Formula & Space group & Method & Bulk modulus [GPa] \\
\hline
trigonal MgP₂O₆ & P3̄1m & r2SCAN & 190 \\
Mn4Co8Ge3Si & R-3m & PET-OMat-S (machine-learned potential) & 201 \\